Simulation summary

We ran r2SCAN on HSE06 geometries on a substitutional Mo impurity at the Hf site in m-HfO$_{2}$ (charge 0, spin 1, about C1 symmetry, nucleus: Hf with 7 O at 2.04 to 2.24 Å, 3.41 Å from the atom with the most spin) (remark: hardly checked against measurements for such a metal; the isotropic part lacks core polarization) and found that its A$_{iso}$(¹⁷⁷Hf) is 5.29 MHz and its ¹⁷⁷Hf anisotropic hyperfine parameter b (A∥ = a + 2b) is 0.24 MHz.
We ran transition-state theory on HSE06-D3(BJ)//r2SCAN+rVV10 on the reaction N-H* + Hf(OiPr)4 → N-Hf(OiPr)3* + iPrOH (Hf(OiPr)4 = tetraisopropoxohafnium) on AlN(0001) with a mixed 3:1 NH$_{2}$:NH$_{3}$ termination, one group on every top Al atom (10 Pa gas pressure, 1.00 nm² cell) (remark: r2SCAN+rVV10 missed its lab check on sticking probabilities; a lower path may exist; crowded by its periodic images; the polar slab has an unscreened field) and found that its log10 of the net turnover frequency in s⁻¹ at 150 °C, neglecting competing reactions is -0.5, its log10 of the net turnover frequency in s⁻¹ at 250 °C, neglecting competing reactions is -1.4, its log10 of the net turnover frequency in s⁻¹ at 350 °C, neglecting competing reactions is -2.1 and its log10 of the net turnover frequency in s⁻¹ at 450 °C, neglecting competing reactions is -2.6.
We ran HISS on N on O's site in amorphous In-Zn oxide (In:Zn = 1:5) (at an O site originally bonded to Zn at 1.93 Å, Zn at 1.99 Å, Zn at 2.04 Å, Zn at 2.07 Å, Fermi level at the conduction band minimum, against ½N2 and ½O2) (remark: a learned potential made the glass; not checked against measurements, and a related check on crystals missed; a single hole may be bound too weakly; one site in one model) and found that its defect formation energy E^f[X^q] for q = 0 is 5.09 eV.
We ran PBEsol ΔSCF on HSE06 geometries on an O atom (bonded to 2 Si at 1.61 to 1.68 Å with an angle of 134°; 3.3 Å from the defect's centre; 0.8 Å into the amorphous SiO2 from the interface) at a Si dangling bond (backed by three Si) (charge -1; 0.6 Å into the Si from the interface) in a stack of SiO$_{2}$/Si(001) (model 3) (remark: atoms' shifts narrowly missed their lab check; one small model of the interface) and found that its core-level shift (CLS) of O 1s from its mean binding energy inside the pristine (defect-free) amorphous SiO$_{2}$ is -1.58 eV, its O 1s core-level shift in the initial-state approximation, relative to the average for atoms inside the amorphous SiO$_{2}$ in the absence of the defect is -0.55 eV and its O 1s CLS, screening part (ref. mean line inside defect-free a-SiO$_{2}$) is -1.03 eV.